Computed values

amorphous SiO2 surface with an OH density of 4.1 nm⁻², reaction Mo(CO)6 → Mo(CO)5* + CO at a full inhibitor layer of 1,2,4-triazole (bound by triazole + OH* → C2H2N3* + H2O; 3.4 per nm²), in-plane cell area 1.45 nm², pressure of the gas 10 Pa by transition-state theory on r2SCAN+rVV10 (remark: not checked against measurements; one patch of a glass that a learned potential made; the slab has a lower form; with estimated vibrations) -> log10 of the net rate per site in s⁻¹, ignoring competing reactions (150 °C) -15.4, log10 of the net rate per site in s⁻¹, ignoring competing reactions (250 °C) -12.5, log10 of the net rate per site in s⁻¹, ignoring competing reactions (350 °C) -10.6